We ran ωB97M-V/C-PCM//B3LYP-D4 on Si-N bond breaking by F⁻(aq) in SiCN modeled as a Si(OH)3-NHSi(CH3)3 cluster (explicit solvation by 3 further H2O, 1 mol dm⁻³ etchant, by an associative mechanism) (remark: this method missed its lab check) and found that its Gibbs energy of the fourth transition state relative to the separated reactants (Si-N breaks, 25 °C) is 43.6 kJ/mol and its Gibbs energy of the product complex relative to the separated reactants (25 °C) is 1.1 kJ/mol. When H2O2-mediated Ta–O bond scission in the Ta2O5 model cluster TaO(OH)2-OTaO(OH)2 in water without cleavage of the etchant's O–O bond (3 additional explicit waters, etchant concentration 1 mol/L, via initial coordination of the entering group to the metal) is calculated with ωB97M-V/SMD//B3LYP-D4 (remark: this method missed its lab check; includes the metal's uptake of water; the metal may hold too few waters; forms with a further bridge, which can be much lower, were left out), the Gibbs energy of the fourth transition state relative to the separated reactants (2 H transfers, 25 °C) is -51.2 kJ/mol, the Gibbs energy of the fourth intermediate relative to the separated reactants (with the bond whole and a new group other than water on the metal, 25 °C) is -97.0 kJ/mol, the Gibbs energy of the fifth transition state relative to the separated reactants (Ta-O breaks, 25 °C) is -43.5 kJ/mol and the Gibbs energy of the product complex relative to the separated reactants (25 °C) is -57.1 kJ/mol. We ran LC-ωPBE-D3(BJ)/SMD//B3LYP-D4 on the aqueous-phase oxidation of GeH2(OH)-TeGeH3 (a model cluster for GeTe) with H2O2 at the Ge-Te bond (with 3 extra water molecules treated explicitly, 1 mol L⁻¹ etchant, oxidation via a multistep mechanism) (remark: this method missed its lab check) and found that its Gibbs energy of the fourth transition state relative to the separated reactants (2 H transfers, 25 °C) is -129.5 kJ/mol, its Gibbs energy of the fourth intermediate relative to the separated reactants (with the bond whole after the oxidant has split, 25 °C) is -144.9 kJ/mol, its Gibbs energy of the fifth transition state relative to the separated reactants (Ge-O forms, Ge-Te breaks and Te-O breaks, 25 °C) is -115.5 kJ/mol and its Gibbs energy of the product complex relative to the separated reactants (25 °C) is -220.4 kJ/mol. When peracetic acid oxidation of the Si-H bond of Si(OH)F2-H in water (with 3 extra water molecules treated explicitly, 1 mol L⁻¹ etchant, oxidation via a multistep mechanism) is calculated with DLPNO-CCSD(T)/CBS//B3LYP-D4 plus ωB97M-V/SMD solvation (remark: this method missed its lab check), the Gibbs energy of the fourth transition state relative to the separated reactants (H-O forms, Si-H breaks and O-O breaks, 25 °C) is 84.2 kJ/mol and the Gibbs energy of the product complex relative to the separated reactants (25 °C) is -443.3 kJ/mol. When Ge-Si bond breaking by F⁻(aq) in SiGe modeled as a GeHF2-SiH3 cluster (explicit solvation by 3 further H2O, 1 mol dm⁻³ etchant, by an associative mechanism) is calculated with ωB97M-V/SMD//B3LYP-D4 (remark: this method missed its lab check), the Gibbs energy of the fourth transition state relative to the separated reactants (2 H transfers, 25 °C) is 131.8 kJ/mol and the Gibbs energy of the product complex relative to the separated reactants (25 °C) is -28.4 kJ/mol. When aqueous hydrolysis of the silicon–nitrogen bond by H2O in silicon nitride modeled as the Si(NH2)3-NHSiH3 cluster (associative route in pure H₂O, 3 explicit waters in addition to the reactants) is calculated with LC-ωPBE-D3(BJ)/SMD//B3LYP-D4 (remark: this method missed its lab check), the Gibbs energy of the fourth transition state relative to the separated reactants (Si-N breaks, 25 °C) is 20.7 kJ/mol and the Gibbs energy of the product complex relative to the separated reactants (25 °C) is -43.3 kJ/mol. We ran LC-ωPBE-D3(BJ)/SMD//B3LYP-D4 on hydrolysis of Si(NH2)3–N(CH3)SiH3 (a cluster mimicking SiCN) at the Si–N bond promoted by H3PO4(aq) (explicit solvation by 3 further H2O, 1 mol dm⁻³ etchant, by an associative mechanism) (remark: this method missed its lab check) and found that its Gibbs energy of the fourth transition state relative to the separated reactants (Si-O forms, 25 °C) is -25.1 kJ/mol, its Gibbs energy of the fourth intermediate relative to the separated reactants (adduct, 25 °C) is -61.2 kJ/mol, its Gibbs energy of the fifth intermediate relative to the separated reactants (adduct, 25 °C) is -112.9 kJ/mol, its Gibbs energy of the sixth transition state relative to the separated reactants (Si-O breaks, 25 °C) is -34.6 kJ/mol, its Gibbs energy of the sixth intermediate relative to the separated reactants (adduct, 25 °C) is -51.5 kJ/mol and its Gibbs energy of the seventh intermediate relative to the separated reactants (adduct, 25 °C) is -68.2 kJ/mol. When Ge-O bond breaking by F⁻(aq) in GeO2 modeled as a GeF3-OGe(OH)3 cluster (explicit solvation by 3 further H2O, 1 mol dm⁻³ etchant, by an associative mechanism) is calculated with PBE0-D3(BJ)/SMD//B3LYP-D4 (remark: this method missed its lab check), the Gibbs energy of the fourth transition state relative to the separated reactants (Ge-O breaks, 25 °C) is -46.1 kJ/mol and the Gibbs energy of the product complex relative to the separated reactants (25 °C) is -71.4 kJ/mol. We ran DLPNO-CCSD(T)/CBS//B3LYP-D4 plus ωB97M-V/SMD solvation on the aqueous oxidation of the Ge-H bond of GeF3-H by HO2⁻ (3 further explicit waters, etchant at 1 mol/L, multistep oxidation) (remark: this method missed its lab check) and found that its Gibbs energy of the fourth transition state relative to the separated reactants (2 H transfers, 25 °C) is 13.4 kJ/mol, its Gibbs energy of the fourth intermediate relative to the separated reactants (adduct, 25 °C) is 10.7 kJ/mol, its Gibbs energy of the fifth transition state relative to the separated reactants (H-O forms, Ge-H breaks and O-O breaks, 25 °C) is 51.1 kJ/mol and its Gibbs energy of the product complex relative to the separated reactants (25 °C) is -461.5 kJ/mol. When the aqueous cleavage of the Si-N bond of SiH2(NH2)-NHSiH3 (a cluster model of hydrogen-rich nitride or polysilazane) by HF2⁻ (3 further explicit waters, etchant at 1 mol/L, associative path) is calculated with ωB97M-V/C-PCM//B3LYP-D4 (remark: this method missed its lab check; no saddle was found, so a constrained structure stands in for it), the Gibbs energy of the fourth transition state relative to the separated reactants (Si-N breaks, 25 °C) is 6.1 kJ/mol. We ran LC-ωPBE-D3(BJ)/SMD//B3LYP-D4 on the aqueous cleavage of the Si-N bond of Si(NH2)2(OH)-N(SiH3)2 (a cluster model of silicon nitride) by HF with H3O⁺ (3 further explicit waters, etchant at 1 mol/L, its parts already together, associative path) (remark: this method missed its lab check; in ωB97M-V/SMD it lies below a neighboring minimum, so is no barrier from that side) and found that its Gibbs energy of the fourth transition state relative to the separated reactants (H transfer, 25 °C) is -93.2 kJ/mol. When the aqueous cleavage of the Si-N bond of Si(NH2)(OH)2-NHSiH3 (a cluster model of silicon nitride) by F⁻ (3 further explicit waters, etchant at 1 mol/L, associative path) is calculated with r2SCAN-D4/SMD//B3LYP-D4 (remark: this method missed its lab check; in ωB97M-V/SMD it lies below a neighboring minimum, so is no barrier from that side), the Gibbs energy of the fourth transition state relative to the separated reactants (Si-N breaks, 25 °C) is 37.3 kJ/mol.